First-principles data

an estimate of Eu²⁺'s light (r2SCAN+U ΔSCF and a learned potential's force constants) predicts that Ba3Si4B4O17 [P1] has an estimated Stokes shift of Eu²⁺ of 0.49 eV and an estimated width of Eu²⁺'s emission band at 300 K of 286 meV.